Calculated properties

Task: estimate the LAK on r2SCAN geometries result for an O atom (bonded to 1 In, 1 Ga and 1 Zn; 2.90 Å from the defect) at interstitial H (charge -1; as H on metal; nearest metals Zn at 1.6 Å, Zn at 1.7 Å, In at 3.3 Å, Zn at 3.4 Å and Zn at 3.4 Å) in low-density a-InGaZnO4 (ρ = 5.24 g/cm³) (remark: such values missed their lab check; a learned potential made the glass; usually not the lowest form at this charge).
Answer: quadrupole coupling C_Q of ¹⁷O 4.80 MHz